{"formula": "Al1 In1 S3", "sg": "Cmc2₁, orthorhombic", "xc": "HSE06+D3(BJ)", "calculated band gap [eV]": 3.05}